Simulation summary

Mo$_{2}$GaLiO$_{8}$ in P-1, No. 2, -1.2% (010) biaxial strain; PBEsol; effective mass of electrons: 3.73 m0